Relaxed structures from a DFT study of P on Si's site at the Si core of the basal 90° Shockley partial in SiC (P63mc)

They can include metastable forms and reference structures, such as a clean host or a free molecule. Learned potentials proposed many of the starting structures, and made any amorphous part.

The defect in the dipole's cell (C448PSi447, net moment 1 μB), relaxed in r2SCAN:
896
Lattice="19.5304 -20.1947 -1.4829 17.7455 20.1947 1.5496 0 0 12.3107" pbc="T T T"
C 7.012 -2.981 -0.084
Si 5.334 -2.254 -0.101
C 19.109 -17.969 -0.026
Si 20.906 -17.344 -0.029
C 20.987 -15.45 -0.007
C 15.694 -15.422 -0.005
Si 17.468 -14.799 -0.002
Si 22.779 -14.825 -0.002
C 17.501 -12.907 0.016
C 22.817 -12.92 0.023
Si 15.738 -12.276 0.018
Si 21.043 -12.285 0.022
Si 26.39 -12.312 0.045
C 10.429 -10.419 0.025
C 15.736 -10.397 0.034
C 21.053 -10.39 0.039
Si 13.963 -9.78 0.035
Si 19.273 -9.759 0.041
Si 24.62 -9.745 0.047
C 8.648 -7.955 0.006
Si 10.42 -7.359 0.038
C 31.813 -5.309 0.032
Si 6.935 -4.854 -0.032
Si 28.179 -4.571 0.041
C 33.74 -2.81 0.002
C 28.169 -2.593 0.017
Si 31.975 -2.143 -0.008
C 26.4 -10.393 0.051
C 13.941 -7.902 0.051
C 19.25 -7.863 0.058
C 24.616 -7.828 0.06
C 29.973 -7.82 0.052
Si 15.695 -7.259 0.059
Si 21.022 -7.23 0.062
Si 26.399 -7.173 0.062
C 10.412 -5.51 0.061
C 15.643 -5.376 0.082
C 20.967 -5.339 0.08
C 26.384 -5.252 0.073
Si 12.138 -4.82 0.083
Si 17.39 -4.728 0.085
Si 22.736 -4.692 0.085
C 12.083 -2.935 0.13
C 17.274 -2.835 0.107
C 22.617 -2.799 0.109
Si 15.479 -2.219 0.119
Si 20.789 -2.187 0.106
Si 26.219 -2.069 0.107
C 15.251 -0.334 0.146
C 20.568 -0.304 0.124
Si 18.765 0.322 0.119
Si 24.049 0.365 0.149
Si 10.32 -2.408 0.155
C 25.851 -0.217 0.216
Si 13.425 0.279 0.194
C 9.896 -0.574 0.451
C 8.309 -0.559 1.101
C 29.675 -0.167 1.338
C 4.438 -2.876 1.45
Si 7.89 -2.392 1.442
C 2.933 -0.318 1.417
Si 4.761 0.293 1.368
C 4.94 2.184 1.432
Si 6.779 2.768 1.439
Si 18.251 -17.331 1.516
C 23.659 -15.47 1.533
C 18.332 -15.44 1.533
Si 14.837 -14.776 1.537
Si 20.114 -14.811 1.536
Si 7.767 -7.353 1.538
C 7.779 -5.497 1.521
C 31.003 -2.75 1.543
Si 2.715 -2.214 1.455
Si 34.675 -2.184 1.536
Si 29.213 -2.047 1.516
C 34.891 -0.29 1.508
Si 36.691 0.334 1.512
Si 31.455 0.396 1.459
C 31.601 2.28 1.517
Si 33.373 2.886 1.526
Si 28.164 3.015 1.544
C 6.821 4.678 1.494
C 28.185 4.86 1.544
Si 29.952 5.449 1.549
Si 10.43 10.442 1.543
C 15.8 12.311 1.532
C 21.1 12.282 1.535
Si 17.585 12.932 1.529
Si 22.872 12.885 1.536
Si 12.242 12.98 1.53
C 17.645 14.825 1.509
C 22.909 14.762 1.512
Si 14.101 15.487 1.508
Si 19.436 15.451 1.503
C 19.556 17.349 1.473
Si 17.813 17.996 1.476
C 14.859 -12.894 1.554
C 20.153 -12.912 1.557
C 25.49 -12.943 1.577
Si 13.093 -12.273 1.556
Si 18.385 -12.282 1.559
Si 23.714 -12.293 1.567
C 13.088 -10.408 1.57
C 18.389 -10.394 1.576
C 23.726 -10.387 1.582
Si 11.313 -9.809 1.567
Si 16.614 -9.765 1.577
Si 21.943 -9.753 1.582
Si 27.292 -9.744 1.593
C 11.302 -7.948 1.577
C 16.587 -7.876 1.595
C 21.928 -7.849 1.598
C 27.297 -7.815 1.598
Si 13.053 -7.299 1.592
Si 18.351 -7.243 1.6
Si 23.707 -7.207 1.602
Si 29.08 -7.167 1.59
C 13.018 -5.426 1.618
C 18.293 -5.355 1.62
C 23.665 -5.308 1.618
C 29.094 -5.231 1.58
Si 9.542 -4.919 1.602
Si 14.751 -4.753 1.626
Si 20.052 -4.714 1.623
Si 30.926 -4.654 1.57
Si 25.445 -4.64 1.621
C 19.931 -2.822 1.643
C 25.353 -2.741 1.648
Si 18.122 -2.202 1.646
Si 23.487 -2.156 1.649
C 10.509 2.086 1.647
C 15.936 2.202 1.644
C 21.25 2.228 1.632
C 26.436 2.382 1.622
Si 12.303 2.77 1.644
Si 17.699 2.837 1.632
Si 22.989 2.873 1.629
C 12.237 4.674 1.602
C 17.614 4.726 1.605
C 22.922 4.757 1.602
Si 8.628 5.289 1.56
Si 14.02 5.333 1.6
Si 19.379 5.364 1.6
Si 24.665 5.424 1.59
C 8.637 7.222 1.554
C 13.992 7.241 1.577
C 19.339 7.257 1.579
C 24.644 7.295 1.576
C 29.955 7.317 1.564
Si 12.204 7.867 1.568
Si 17.558 7.88 1.576
Si 22.869 7.891 1.576
Si 28.18 7.918 1.566
C 12.206 9.781 1.551
C 17.55 9.771 1.556
C 22.857 9.764 1.561
Si 15.776 10.409 1.551
Si 21.089 10.395 1.555
Si 26.397 10.377 1.566
C 9.557 -3.089 1.665
C 14.649 -2.86 1.656
Si 12.866 -2.261 1.678
C 17.915 -0.317 1.659
C 23.226 -0.279 1.686
Si 16.103 0.309 1.675
Si 21.42 0.337 1.66
C 12.575 -0.378 1.76
Si 26.652 0.53 1.801
Si 10.704 0.186 1.891
Si 7.493 0.207 2.748
C 5.62 -0.36 2.878
Si 28.841 0.549 2.85
Si 20.905 -17.345 3.049
Si 6.935 -4.854 3.046
C 7.011 -2.981 2.994
Si 5.334 -2.254 2.976
C 32.253 -0.261 3.012
Si 2.076 0.321 2.966
Si 34.048 0.35 3.044
C 7.686 2.106 2.968
C 2.244 2.213 2.988
Si 4.058 2.827 2.98
Si 5.932 5.334 3.035
C 20.29 14.807 3.047
Si 22.071 15.421 3.043
Si 16.78 15.466 3.045
C 16.899 17.363 3.021
C 19.107 -17.969 3.053
C 20.986 -15.45 3.071
C 15.692 -15.424 3.072
Si 17.466 -14.801 3.075
Si 22.779 -14.826 3.076
C 17.501 -12.908 3.094
C 22.816 -12.92 3.101
Si 15.738 -12.276 3.096
Si 21.043 -12.285 3.1
Si 26.39 -12.312 3.123
C 10.429 -10.419 3.103
C 15.736 -10.397 3.112
C 21.053 -10.39 3.117
C 26.4 -10.394 3.128
Si 13.963 -9.78 3.113
Si 19.273 -9.759 3.118
Si 24.62 -9.745 3.125
C 8.648 -7.955 3.083
C 13.94 -7.902 3.129
C 19.25 -7.863 3.136
C 24.616 -7.828 3.138
C 29.973 -7.821 3.13
Si 10.42 -7.359 3.116
Si 15.695 -7.259 3.137
Si 21.022 -7.23 3.14
Si 26.4 -7.173 3.14
C 10.412 -5.51 3.139
C 31.814 -5.313 3.11
Si 28.181 -4.57 3.116
C 33.74 -2.81 3.08
C 28.175 -2.592 3.087
Si 31.974 -2.147 3.072
C 34.213 2.241 3.063
C 29.015 2.396 3.057
Si 9.545 2.693 3.138
Si 30.774 2.945 3.062
C 9.528 4.628 3.117
C 14.935 4.711 3.144
C 20.275 4.737 3.143
C 25.549 4.824 3.13
C 30.816 4.817 3.082
Si 11.32 5.298 3.131
Si 16.709 5.354 3.139
Si 22.031 5.379 3.137
Si 27.302 5.46 3.095
C 11.311 7.223 3.109
C 16.671 7.253 3.117
C 21.996 7.265 3.118
C 27.297 7.321 3.102
Si 9.531 7.868 3.094
Si 14.884 7.874 3.112
Si 20.22 7.882 3.115
Si 25.52 7.908 3.111
C 9.537 9.792 3.083
C 14.882 9.774 3.093
C 20.208 9.766 3.097
C 25.512 9.769 3.105
Si 13.105 10.419 3.087
Si 18.438 10.403 3.092
Si 23.738 10.383 3.098
C 13.126 12.332 3.071
C 18.458 12.299 3.072
C 23.739 12.257 3.079
Si 14.921 12.946 3.068
Si 20.235 12.917 3.069
C 14.977 14.842 3.05
C 15.643 -5.376 3.16
C 20.967 -5.339 3.158
C 26.384 -5.251 3.151
Si 12.138 -4.82 3.161
Si 17.39 -4.728 3.163
Si 22.736 -4.691 3.162
C 12.083 -2.935 3.207
C 17.274 -2.836 3.184
C 22.619 -2.799 3.184
Si 10.32 -2.408 3.233
Si 15.479 -2.219 3.196
Si 20.791 -2.187 3.182
Si 26.224 -2.068 3.191
C 15.251 -0.334 3.223
C 20.574 -0.304 3.195
Si 18.767 0.322 3.193
Si 24.053 0.367 3.239
C 13.244 2.171 3.196
C 18.604 2.215 3.173
C 23.868 2.258 3.173
Si 15.018 2.819 3.178
Si 20.356 2.85 3.167
Si 25.573 2.96 3.162
C 25.853 -0.215 3.322
Si 13.425 0.279 3.272
C 9.896 -0.574 3.529
C 8.309 -0.559 4.179
C 29.63 -0.193 4.425
Si 4.761 0.293 4.446
C 4.438 -2.876 4.528
Si 7.89 -2.392 4.52
Si 2.715 -2.214 4.533
C 2.933 -0.318 4.495
Si 31.416 0.388 4.534
C 4.94 2.184 4.51
Si 6.779 2.768 4.517
C 18.011 19.892 4.533
Si 18.247 -17.333 4.594
C 23.659 -15.47 4.611
C 18.331 -15.441 4.611
Si 14.835 -14.778 4.614
Si 20.112 -14.811 4.614
C 14.858 -12.895 4.632
C 20.153 -12.912 4.634
Si 13.092 -12.274 4.633
Si 18.384 -12.282 4.636
Si 23.714 -12.293 4.645
C 13.088 -10.408 4.648
Si 11.313 -9.81 4.645
Si 7.767 -7.353 4.616
C 7.78 -5.497 4.599
Si 30.925 -4.656 4.647
C 31.001 -2.756 4.62
Si 34.672 -2.184 4.615
Si 29.21 -2.048 4.595
C 34.883 -0.29 4.588
Si 36.687 0.334 4.591
C 31.591 2.276 4.593
Si 33.364 2.883 4.603
Si 28.168 3.017 4.615
C 6.821 4.678 4.572
C 28.181 4.865 4.625
Si 8.628 5.289 4.638
Si 29.95 5.449 4.626
C 8.637 7.222 4.632
C 29.955 7.318 4.642
Si 12.204 7.867 4.646
Si 28.18 7.917 4.644
C 12.207 9.781 4.628
C 17.55 9.771 4.634
C 22.857 9.764 4.639
Si 10.43 10.442 4.621
Si 15.776 10.408 4.629
Si 21.089 10.395 4.633
Si 26.397 10.377 4.643
C 15.8 12.311 4.61
C 21.1 12.282 4.612
Si 17.585 12.932 4.607
Si 22.872 12.885 4.613
Si 12.242 12.978 4.608
C 17.645 14.825 4.587
C 22.909 14.762 4.59
Si 14.101 15.487 4.586
Si 19.436 15.451 4.581
C 19.556 17.349 4.551
Si 17.813 17.996 4.555
C 25.49 -12.943 4.654
C 18.389 -10.394 4.653
C 23.726 -10.387 4.66
Si 16.614 -9.765 4.655
Si 21.943 -9.753 4.66
Si 27.292 -9.744 4.67
C 11.301 -7.948 4.655
C 16.587 -7.876 4.673
C 21.928 -7.85 4.676
C 27.296 -7.815 4.676
Si 13.053 -7.3 4.67
Si 18.351 -7.243 4.677
Si 23.706 -7.207 4.68
Si 29.079 -7.166 4.668
C 13.018 -5.426 4.696
C 18.293 -5.355 4.697
C 23.664 -5.309 4.696
C 29.093 -5.23 4.657
Si 9.542 -4.919 4.679
Si 14.751 -4.753 4.703
Si 20.052 -4.713 4.7
Si 25.444 -4.642 4.698
C 9.557 -3.089 4.743
C 14.649 -2.86 4.734
C 19.93 -2.821 4.718
C 25.349 -2.744 4.725
Si 18.122 -2.201 4.723
Si 23.483 -2.155 4.726
C 17.915 -0.316 4.734
Si 21.413 0.337 4.737
C 10.509 2.086 4.725
C 15.936 2.202 4.721
C 21.247 2.229 4.71
C 26.432 2.385 4.705
Si 12.303 2.77 4.722
Si 17.699 2.837 4.709
Si 22.986 2.874 4.707
C 12.237 4.674 4.679
C 17.614 4.726 4.682
C 22.921 4.758 4.679
Si 14.02 5.333 4.677
Si 19.379 5.364 4.677
Si 24.665 5.426 4.668
C 13.992 7.241 4.654
C 19.339 7.257 4.657
C 24.644 7.297 4.653
Si 17.559 7.88 4.653
Si 22.87 7.891 4.653
Si 12.866 -2.261 4.756
C 12.575 -0.378 4.838
C 23.212 -0.279 4.763
Si 16.103 0.309 4.751
Si 26.621 0.537 4.926
Si 10.704 0.186 4.968
Si 7.493 0.207 5.826
Si 28.818 0.544 5.938
C 5.621 -0.36 5.956
Si 2.075 0.321 6.044
C 7.686 2.105 6.046
C 19.105 -17.97 6.129
Si 20.904 -17.345 6.126
C 20.986 -15.451 6.149
C 15.691 -15.425 6.15
Si 6.935 -4.854 6.123
C 7.012 -2.981 6.072
Si 5.334 -2.254 6.054
Si 31.966 -2.147 6.149
C 32.23 -0.26 6.091
Si 34.032 0.35 6.121
C 2.243 2.213 6.065
C 34.207 2.24 6.14
C 29.01 2.392 6.134
Si 4.058 2.827 6.057
Si 30.768 2.941 6.138
Si 5.932 5.334 6.112
C 13.126 12.332 6.15
C 18.458 12.299 6.149
Si 14.92 12.946 6.146
Si 20.235 12.917 6.147
C 14.976 14.843 6.129
C 20.29 14.807 6.125
Si 22.071 15.421 6.12
Si 16.779 15.466 6.123
C 16.897 17.364 6.099
Si 17.465 -14.801 6.153
Si 22.778 -14.826 6.154
C 17.501 -12.908 6.172
C 22.816 -12.92 6.178
Si 15.737 -12.277 6.173
Si 21.043 -12.286 6.177
Si 26.39 -12.312 6.201
C 10.429 -10.42 6.181
C 15.736 -10.397 6.19
C 21.053 -10.39 6.195
C 26.4 -10.394 6.206
Si 13.963 -9.781 6.19
Si 19.273 -9.76 6.196
Si 24.62 -9.745 6.203
C 8.648 -7.955 6.161
C 13.941 -7.902 6.207
C 19.25 -7.863 6.213
C 24.616 -7.829 6.216
C 29.972 -7.82 6.208
Si 10.42 -7.359 6.193
Si 15.695 -7.259 6.215
Si 21.021 -7.23 6.217
Si 26.399 -7.174 6.217
C 10.412 -5.51 6.217
C 15.643 -5.376 6.237
C 20.966 -5.339 6.235
C 26.383 -5.253 6.228
C 31.812 -5.314 6.188
Si 12.138 -4.82 6.238
Si 17.391 -4.728 6.24
Si 22.735 -4.692 6.239
Si 28.178 -4.569 6.195
C 33.735 -2.809 6.158
C 28.167 -2.594 6.168
Si 9.545 2.693 6.216
Si 20.354 2.851 6.245
Si 25.568 2.965 6.241
C 9.528 4.628 6.195
C 14.935 4.711 6.222
C 20.275 4.737 6.22
C 25.546 4.827 6.209
C 30.814 4.814 6.16
Si 11.321 5.298 6.209
Si 16.709 5.354 6.217
Si 22.031 5.38 6.215
Si 27.301 5.461 6.174
C 11.311 7.223 6.187
C 16.671 7.253 6.195
C 21.996 7.266 6.195
C 27.296 7.322 6.181
Si 9.531 7.868 6.172
Si 14.885 7.874 6.19
Si 20.22 7.882 6.193
Si 25.52 7.908 6.19
C 9.537 9.792 6.161
C 14.882 9.774 6.171
C 20.208 9.766 6.175
C 25.511 9.769 6.183
Si 13.105 10.419 6.165
Si 18.438 10.403 6.169
Si 23.738 10.383 6.175
C 23.739 12.257 6.157
C 12.083 -2.935 6.285
C 17.275 -2.835 6.261
C 22.615 -2.8 6.26
Si 10.32 -2.408 6.311
Si 15.479 -2.219 6.274
Si 20.788 -2.186 6.259
Si 26.215 -2.072 6.27
C 15.252 -0.334 6.3
C 20.564 -0.304 6.271
Si 13.425 0.279 6.349
Si 18.762 0.322 6.27
Si 24.028 0.366 6.319
C 13.244 2.171 6.273
C 18.602 2.215 6.251
C 23.862 2.259 6.252
Si 15.018 2.819 6.256
C 25.812 -0.224 6.408
C 9.896 -0.574 6.607
C 8.309 -0.559 7.257
C 29.604 -0.187 7.543
Si 4.761 0.293 7.523
C 4.438 -2.877 7.605
Si 7.89 -2.392 7.597
Si 2.715 -2.214 7.61
C 2.933 -0.318 7.572
Si 31.396 0.388 7.621
C 4.94 2.184 7.587
Si 6.779 2.768 7.594
C 6.821 4.678 7.65
C 19.555 17.349 7.629
Si 17.812 17.996 7.633
C 18.008 19.892 7.611
Si 18.248 -17.333 7.671
C 23.659 -15.47 7.688
C 18.33 -15.441 7.689
Si 14.835 -14.777 7.691
Si 20.113 -14.811 7.691
C 14.858 -12.895 7.709
C 20.153 -12.913 7.712
C 25.49 -12.943 7.732
Si 13.092 -12.275 7.711
Si 18.384 -12.282 7.714
Si 23.714 -12.293 7.723
C 13.088 -10.408 7.725
C 18.389 -10.394 7.731
C 23.726 -10.388 7.737
Si 11.313 -9.81 7.723
Si 16.614 -9.765 7.733
Si 21.942 -9.754 7.737
Si 27.291 -9.744 7.748
C 11.302 -7.948 7.732
Si 7.767 -7.353 7.694
Si 13.053 -7.299 7.747
Si 29.078 -7.165 7.746
C 7.78 -5.497 7.677
C 29.09 -5.229 7.736
Si 30.923 -4.655 7.724
C 30.995 -2.755 7.698
Si 34.668 -2.184 7.692
Si 29.202 -2.043 7.678
C 34.875 -0.29 7.664
Si 36.683 0.334 7.668
C 31.587 2.275 7.671
Si 33.361 2.882 7.68
Si 28.166 3.011 7.69
C 28.18 4.862 7.704
Si 8.628 5.289 7.716
Si 24.664 5.426 7.747
Si 29.949 5.447 7.703
C 8.637 7.222 7.71
C 13.992 7.241 7.732
C 19.339 7.257 7.734
C 24.644 7.296 7.732
C 29.955 7.316 7.719
Si 12.204 7.867 7.724
Si 17.558 7.88 7.731
Si 22.869 7.891 7.732
Si 28.18 7.916 7.722
C 12.206 9.781 7.706
C 17.55 9.771 7.712
C 22.857 9.764 7.717
Si 10.429 10.442 7.699
Si 15.776 10.409 7.707
Si 21.089 10.395 7.71
Si 26.397 10.376 7.721
C 15.8 12.311 7.688
C 21.1 12.282 7.69
Si 17.585 12.932 7.685
Si 22.872 12.885 7.691
Si 12.242 12.978 7.687
C 17.645 14.825 7.665
C 22.909 14.762 7.668
Si 14.099 15.487 7.664
Si 19.436 15.452 7.659
C 16.587 -7.876 7.751
C 21.927 -7.85 7.753
C 27.296 -7.815 7.754
Si 18.351 -7.243 7.755
Si 23.706 -7.208 7.757
C 13.018 -5.426 7.773
C 18.293 -5.355 7.775
C 23.662 -5.31 7.773
Si 9.542 -4.919 7.757
Si 14.751 -4.753 7.781
Si 20.052 -4.713 7.778
Si 25.442 -4.644 7.775
C 9.557 -3.089 7.821
C 14.65 -2.86 7.811
C 19.93 -2.821 7.797
C 25.342 -2.749 7.802
Si 12.866 -2.261 7.833
Si 18.122 -2.201 7.801
Si 23.476 -2.155 7.803
C 17.914 -0.316 7.813
C 23.185 -0.281 7.838
Si 16.102 0.309 7.83
Si 21.399 0.337 7.813
C 10.51 2.086 7.802
C 15.935 2.202 7.799
C 21.243 2.229 7.788
C 26.428 2.384 7.78
Si 12.303 2.77 7.8
Si 17.699 2.837 7.787
Si 22.983 2.875 7.785
C 12.237 4.674 7.757
C 17.614 4.726 7.76
C 22.92 4.76 7.758
Si 14.02 5.333 7.755
Si 19.379 5.364 7.755
C 12.576 -0.378 7.915
Si 10.704 0.186 8.046
Si 26.594 0.53 7.989
Si 7.493 0.207 8.904
C 5.621 -0.36 9.033
C 7.012 -2.981 9.149
Si 5.334 -2.254 9.131
Si 2.076 0.321 9.12
Si 28.774 0.549 9.066
C 7.686 2.105 9.124
C 2.244 2.213 9.142
Si 4.058 2.827 9.135
C 19.108 -17.969 9.206
Si 20.905 -17.345 9.203
C 20.987 -15.45 9.226
C 15.693 -15.423 9.228
Si 17.466 -14.8 9.231
Si 22.779 -14.826 9.231
C 17.501 -12.907 9.249
C 8.648 -7.955 9.238
Si 6.935 -4.854 9.201
C 33.734 -2.808 9.237
Si 31.963 -2.147 9.225
C 32.221 -0.26 9.174
Si 34.03 0.35 9.2
C 34.207 2.24 9.217
C 29.011 2.395 9.213
Si 30.768 2.941 9.214
C 30.814 4.814 9.238
Si 5.932 5.334 9.19
Si 9.531 7.868 9.249
C 9.537 9.792 9.238
C 14.882 9.774 9.248
Si 13.105 10.419 9.243
Si 18.438 10.403 9.247
C 13.126 12.332 9.228
C 18.458 12.299 9.227
C 23.74 12.256 9.235
Si 14.92 12.946 9.224
Si 20.235 12.917 9.225
C 14.975 14.843 9.206
C 20.29 14.807 9.202
Si 22.071 15.421 9.198
Si 16.779 15.466 9.2
C 16.895 17.364 9.177
C 22.816 -12.92 9.256
Si 15.737 -12.277 9.251
Si 21.043 -12.285 9.255
Si 26.39 -12.312 9.278
C 10.429 -10.42 9.258
C 15.736 -10.398 9.268
C 21.053 -10.39 9.272
C 26.4 -10.394 9.284
Si 13.963 -9.78 9.268
Si 19.273 -9.759 9.274
Si 24.62 -9.745 9.28
C 13.941 -7.902 9.284
C 19.25 -7.863 9.291
C 24.616 -7.828 9.293
C 29.972 -7.82 9.286
Si 10.42 -7.359 9.271
Si 15.696 -7.259 9.292
Si 21.021 -7.23 9.295
Si 26.399 -7.173 9.295
C 10.412 -5.51 9.294
C 15.643 -5.376 9.315
C 20.966 -5.339 9.313
C 26.382 -5.251 9.306
C 31.811 -5.311 9.266
Si 12.138 -4.82 9.316
Si 17.391 -4.727 9.318
Si 22.735 -4.692 9.318
Si 28.177 -4.566 9.274
C 17.275 -2.835 9.339
C 22.614 -2.8 9.34
C 28.166 -2.583 9.252
Si 20.787 -2.186 9.338
Si 26.203 -2.07 9.342
C 18.601 2.215 9.329
C 23.861 2.258 9.329
Si 9.545 2.693 9.293
Si 15.018 2.819 9.334
Si 20.353 2.851 9.323
Si 25.568 2.961 9.315
C 9.528 4.628 9.273
C 14.935 4.711 9.3
C 20.274 4.737 9.299
C 25.547 4.824 9.289
Si 11.321 5.298 9.286
Si 16.709 5.354 9.295
Si 22.03 5.38 9.293
Si 27.303 5.456 9.253
C 11.311 7.223 9.265
C 16.671 7.253 9.273
C 21.996 7.266 9.274
C 27.297 7.318 9.261
Si 14.885 7.874 9.268
Si 20.22 7.882 9.27
Si 25.521 7.907 9.268
C 20.207 9.766 9.252
C 25.512 9.768 9.261
Si 23.738 10.383 9.253
C 12.083 -2.935 9.363
Si 10.32 -2.408 9.388
Si 15.479 -2.219 9.352
C 15.252 -0.334 9.379
C 20.563 -0.303 9.354
Si 13.425 0.279 9.427
Si 18.762 0.322 9.35
Si 24.005 0.364 9.387
C 13.244 2.171 9.351
C 25.766 -0.231 9.459
C 9.896 -0.574 9.684
C 8.309 -0.559 10.334
C 2.933 -0.318 10.649
Si 4.761 0.293 10.601
Si 18.252 -17.331 10.748
C 4.438 -2.876 10.683
Si 7.89 -2.392 10.675
Si 2.715 -2.214 10.687
C 34.886 -0.29 10.736
C 29.613 -0.151 10.688
Si 36.689 0.334 10.742
Si 31.423 0.397 10.715
C 4.94 2.184 10.665
C 31.595 2.279 10.75
Si 6.779 2.768 10.672
C 6.821 4.678 10.727
C 17.645 14.825 10.742
C 22.909 14.762 10.745
Si 14.099 15.488 10.742
Si 19.436 15.452 10.736
C 19.556 17.349 10.706
Si 17.812 17.996 10.709
C 18.01 19.892 10.685
C 23.659 -15.47 10.766
C 18.333 -15.44 10.766
Si 14.836 -14.778 10.77
Si 20.114 -14.811 10.769
C 14.857 -12.896 10.787
C 20.153 -12.912 10.79
C 25.49 -12.943 10.81
Si 13.092 -12.274 10.789
Si 18.385 -12.282 10.791
Si 23.714 -12.293 10.8
C 13.088 -10.408 10.803
C 18.389 -10.393 10.809
C 23.726 -10.387 10.815
Si 11.313 -9.809 10.8
Si 16.614 -9.765 10.81
Si 21.943 -9.753 10.815
Si 27.292 -9.743 10.826
C 11.302 -7.947 10.81
C 16.588 -7.876 10.828
C 21.928 -7.85 10.831
C 27.296 -7.814 10.831
Si 7.767 -7.353 10.771
Si 13.053 -7.299 10.825
Si 18.351 -7.243 10.833
Si 23.706 -7.208 10.835
Si 29.079 -7.165 10.823
C 7.78 -5.497 10.754
C 29.091 -5.228 10.813
Si 9.542 -4.919 10.834
Si 30.922 -4.651 10.802
C 30.993 -2.745 10.777
Si 34.672 -2.184 10.768
Si 29.196 -2.043 10.771
Si 33.369 2.885 10.758
Si 28.168 3.009 10.759
C 12.237 4.674 10.835
C 17.613 4.726 10.838
C 22.92 4.759 10.836
C 28.184 4.856 10.789
Si 8.628 5.289 10.793
Si 14.02 5.333 10.833
Si 19.378 5.364 10.833
Si 24.664 5.425 10.825
Si 29.951 5.447 10.78
C 8.637 7.222 10.787
C 13.992 7.241 10.81
C 19.339 7.257 10.812
C 24.643 7.296 10.81
C 29.955 7.316 10.797
Si 12.204 7.867 10.802
Si 17.558 7.88 10.809
Si 22.869 7.891 10.809
Si 28.18 7.917 10.8
C 12.206 9.781 10.784
C 17.55 9.771 10.789
C 22.857 9.764 10.794
Si 10.43 10.442 10.777
Si 15.776 10.409 10.784
Si 21.089 10.395 10.788
Si 26.397 10.377 10.799
C 15.8 12.311 10.765
C 21.1 12.282 10.768
Si 17.585 12.932 10.762
Si 22.872 12.885 10.769
Si 12.241 12.979 10.764
C 13.018 -5.426 10.851
C 18.293 -5.355 10.853
C 23.663 -5.31 10.851
Si 14.751 -4.753 10.859
Si 20.052 -4.713 10.856
Si 25.443 -4.643 10.854
C 9.557 -3.088 10.898
C 14.65 -2.86 10.889
C 19.931 -2.821 10.876
C 25.344 -2.746 10.882
Si 12.866 -2.261 10.911
Si 18.122 -2.201 10.879
Si 23.478 -2.155 10.882
C 17.914 -0.316 10.893
C 23.195 -0.281 10.924
Si 16.103 0.309 10.908
Si 21.405 0.336 10.897
C 10.509 2.086 10.88
C 15.936 2.202 10.877
C 21.245 2.229 10.866
C 26.44 2.374 10.856
Si 12.303 2.77 10.877
Si 17.699 2.837 10.865
Si 22.984 2.875 10.863
C 12.575 -0.378 10.993
Si 26.604 0.521 10.989
Si 10.704 0.186 11.123
Si 7.493 0.207 11.981
C 5.621 -0.36 12.111
C 32.266 -0.259 12.245
Si 2.076 0.321 12.198
P 28.815 0.553 12.169
C 7.686 2.106 12.201
C 2.244 2.213 12.22
Si 4.058 2.827 12.212
Si 34.055 0.351 12.275
C 34.215 2.242 12.295
C 29.025 2.356 12.289
Si 30.787 2.941 12.294
C 30.812 4.811 12.317
Si 5.932 5.334 12.268
Si 27.301 5.461 12.329
C 11.311 7.223 12.342
C 27.296 7.321 12.337
Si 9.531 7.868 12.327
Si 14.884 7.874 12.346
Si 20.22 7.882 12.348
Si 25.52 7.908 12.345
C 9.537 9.792 12.316
C 14.882 9.774 12.326
C 20.208 9.766 12.33
C 25.511 9.769 12.338
Si 13.105 10.42 12.32
Si 18.438 10.403 12.325
Si 23.738 10.383 12.331
C 13.126 12.332 12.305
C 18.458 12.299 12.305
C 23.74 12.257 12.312
Si 14.92 12.946 12.301
Si 20.235 12.917 12.302
C 14.976 14.843 12.283
C 20.29 14.806 12.28
Si 22.071 15.421 12.275
Si 16.78 15.466 12.278
C 16.897 17.364 12.254
C 13.244 2.171 12.429
C 18.603 2.215 12.407
C 23.869 2.257 12.404
Si 9.545 2.693 12.371
Si 15.018 2.819 12.411
Si 20.355 2.85 12.401
Si 25.574 2.959 12.394
C 9.528 4.628 12.35
C 14.935 4.711 12.378
C 20.275 4.737 12.376
C 25.548 4.823 12.363
Si 11.32 5.298 12.364
Si 16.709 5.354 12.373
Si 22.03 5.379 12.371
C 16.671 7.253 12.35
C 21.996 7.265 12.351
C 18.011 19.892 13.763
